PBE0-D3(BJ)//ωB97X-D3(BJ) run on the gas-phase ion-pair formation e⁻ + TiF4(CO) → TiF4⁻ + CO⁺ + e⁻ (remark: not checked against measurements) finished: thermochemical onset at 0 K = 12.54 eV
CCSD(T)//ωB97X-D3(BJ) run on dissociative attachment process e + NFCl2 → Cl⁻ + NFCl in the gas phase (remark: not checked against measurements) finished: thermochemical onset at 0 K = -2.03 eV
ωB97M-V//ωB97X-D3(BJ) run on dissociative attachment process e + SnF(NH2) → F⁻ + Sn(NH2) in the gas phase (remark: not checked against measurements) finished: thermochemical onset at 0 K = 1.90 eV
r2SCAN-D4//ωB97X-D3(BJ) run on dissociative attachment process e + SiFBrI → I + SiFBr⁻ in the gas phase (remark: not checked against measurements) finished: thermochemical onset at 0 K = 0.55 eV
B2GP-PLYP-D3(BJ)//ωB97X-D3(BJ) run on dissociative electron attachment to gas-phase In(OAc) giving OAc⁻ and In (remark: not checked against measurements) finished: thermochemical onset at 0 K = 1.23 eV
r2SCAN-D4//ωB97X-D3(BJ) run on F⁻ formation from gaseous SiF3(OAc) by electron-induced ion-pair dissociation, leaving SiF2(OAc)⁺ (remark: not checked against measurements) finished: thermochemical onset at 0 K = 10.07 eV
B2GP-PLYP-D3(BJ)//ωB97X-D3(BJ) run on the gas-phase dissociative electron attachment e⁻ + SbOBr → SbBr + O⁻ (remark: not checked against measurements) finished: thermochemical onset at 0 K = 3.10 eV
ωB97M-V//ωB97X-D3(BJ) run on the gas-phase dissociative ionization e⁻ + AlMe2Ph → AlMePh + CH3⁺ + 2 e⁻ (remark: not checked against measurements) finished: thermochemical onset at 0 K = 13.43 eV
CCSD(T)//ωB97X-D3(BJ) run on In(OH)2⁺ + Cl + 2e⁻ channel in electron ionization of gaseous InCl(OH)2 (remark: not checked against measurements) finished: thermochemical onset at 0 K = 11.49 eV
ωB97M-V//ωB97X-D3(BJ) run on gas-phase dissociative electron attachment e⁻ + TaO(OMe)2 → Ta(OMe)2⁻ + O (remark: not checked against measurements; a ground state's spin is unsure) finished: thermochemical onset at 0 K = 7.24 eV
PBE0-D3(BJ)//ωB97X-D3(BJ) run on the gas-phase dissociative ionization e⁻ + HNO3 → NO2 + OH⁺ + 2 e⁻, parent molecule: nitric acid finished: thermochemical onset at 0 K = 15.03 eV
B2GP-PLYP-D3(BJ)//ωB97X-D3(BJ) run on dissociative electron ionisation of isolated As(NH2)3 (products: As(NH2)2, NH2⁺, 2 e⁻) (remark: not checked against measurements) finished: thermochemical onset at 0 K = 14.04 eV
B2GP-PLYP-D3(BJ)//ωB97X-D3(BJ) run on F⁻ formation from gaseous SnFCl2 by electron-induced ion-pair dissociation, leaving SnCl2⁺ (remark: not checked against measurements) finished: thermochemical onset at 0 K = 9.39 eV
r2SCAN-D4//ωB97X-D3(BJ) run on gas-phase ion-pair formation e⁻ + FeCpH(CO)2 → FeCpH(CO)⁻ + CO⁺ + e⁻ (remark: not checked against measurements) finished: thermochemical onset at 0 K = 14.77 eV
B2GP-PLYP-D3(BJ)//ωB97X-D3(BJ) run on the gas-phase dissociative ionization e⁻ + InMe2(dmae) → InMe2 + dmae⁺ (rearranged) + 2 e⁻, dmae: 2-dimethylaminoethoxo (remark: not checked against measurements) finished: thermochemical onset at 0 K = 8.94 eV
CCSD(T)//ωB97X-D3(BJ) run on gas-phase dissociative ionization e⁻ + SiMe2(CF3) → SiMe2 + CF3⁺ + 2 e⁻ (remark: not checked against measurements) finished: thermochemical onset at 0 K = 11.72 eV
B2GP-PLYP-D3(BJ)//ωB97X-D3(BJ) run on the gas-phase ion-pair formation e⁻ + WF4(NH2) → WF3(NH2)⁺ + F⁻ + e⁻ (remark: not checked against measurements) finished: thermochemical onset at 0 K = 9.67 eV
PBE0-D3(BJ)//ωB97X-D3(BJ) run on gas-phase dissociative electron attachment e⁻ + ZnMe(hfac) → Zn(hfac) + CH3⁻, hfac: hexafluoroacetylacetonato (remark: not checked against measurements) finished: thermochemical onset at 0 K = 3.15 eV
CCSD(T)//ωB97X-D3(BJ) run on the gas-phase dissociative ionization e⁻ + ZnMe2(PH3) → ZnMe(PH3) + CH3⁺ + 2 e⁻ (remark: not checked against measurements) finished: thermochemical onset at 0 K = 13.05 eV
PBE0-D3(BJ)//ωB97X-D3(BJ) run on gas-phase dissociative electron attachment e⁻ + BuPO3H2 → CH3CHCH2CH2P(O)(OH)2⁻ (rearranged) + H, parent molecule: butylphosphonic acid (remark: not checked against measurements) finished: thermochemical onset at 0 K = 0.83 eV
ωB97M-V//ωB97X-D3(BJ) run on gas-phase dissociative electron attachment e⁻ + SnH2Et2 → SnHEt2⁻ + H (remark: not checked against measurements) finished: thermochemical onset at 0 K = 1.56 eV
r2SCAN-D4//ωB97X-D3(BJ) run on the gas-phase dissociative electron attachment e⁻ + ZnMe2(PH3) → ZnMe(PH3)⁻ (as loosely held pieces) + CH3 (remark: not checked against measurements) finished: thermochemical onset at 0 K = 2.15 eV
r2SCAN-D4//ωB97X-D3(BJ) run on gas-phase dissociative electron attachment e⁻ + CH3CF2 → CH2=CF2 + H⁻, parent molecule: 1,1-difluoroethyl radical (remark: not checked against measurements) finished: thermochemical onset at 0 K = 1.17 eV
r2SCAN-D4//ωB97X-D3(BJ) run on dissociative attachment process e + IrClBr3 → Br + IrClBr2⁻ in the gas phase (remark: not checked against measurements; a ground state's spin is unsure) finished: thermochemical onset at 0 K = -1.09 eV
B2GP-PLYP-D3(BJ)//ωB97X-D3(BJ) run on gas-phase TaCl3⁺ production via e⁻ + TaCl3(OH) → TaCl3⁺ + OH + 2e⁻ (remark: not checked against measurements) finished: thermochemical onset at 0 K = 12.42 eV
PBE0-D3(BJ)//ωB97X-D3(BJ) run on gas-phase dissociative electron attachment e⁻ + SnMe2(iPr) → SnMe(iPr)⁻ + CH3 (remark: not checked against measurements) finished: thermochemical onset at 0 K = 0.84 eV
r2SCAN-D4//ωB97X-D3(BJ) run on gas-phase dissociative electron attachment e⁻ + ZnMe(dmae) → ZnMe + dmae⁻, dmae: 2-dimethylaminoethoxo (remark: not checked against measurements) finished: thermochemical onset at 0 K = 2.35 eV
PBE0-D3(BJ)//ωB97X-D3(BJ) run on electron-impact polar dissociation of ReS gas to S⁻ + Re⁺ (remark: not checked against measurements; a ground state's spin is unsure) finished: thermochemical onset at 0 K = 9.55 eV
CCSD(T)//ωB97X-D3(BJ) run on fragmentation of a free CuH molecule into atomic copper and the H⁻ anion upon electron capture (remark: not checked against measurements) finished: thermochemical onset at 0 K = 2.02 eV
PBE0-D3(BJ)//ωB97X-D3(BJ) run on gas-phase dissociative electron attachment e⁻ + SiH2(NHtBu)2 → SiH(NHtBu)2⁻ + H (remark: not checked against measurements) finished: thermochemical onset at 0 K = 2.86 eV
PBE0-D3(BJ)//ωB97X-D3(BJ) run on O⁻ formation from gaseous Ta(O)H by electron-induced ion-pair dissociation, leaving TaH⁺ (remark: not checked against measurements; a ground state's spin is unsure) finished: thermochemical onset at 0 K = 13.83 eV
B2GP-PLYP-D3(BJ)//ωB97X-D3(BJ) run on gas-phase reaction e + C2F5CH2OH → CF3CF2CHOH + H⁺ + 2e, parent molecule: 2,2,3,3,3-pentafluoro-1-propanol (remark: this method's mean absolute error is over its lab check's limit) finished: thermochemical onset at 0 K = 17.52 eV